Calculated properties

interstitial H near the interface of SiO2 on the polar faces of 4H-SiC (model 3), 5.0 Å into the 4H-SiC from interface 1, the Si face, (0001), of 4H-SiC against SiO2, bonded to 1 C + 1 Si at charge +1, bonded to 4 Si at charge -1
functional: HISS
remark: one site in one model; a metastable level in HSE06; its depth differs with its charge; the same calculation in HSE06 missed its lab check
0/-1 CTL referenced to the 4H-SiC VBM: 1.44 eV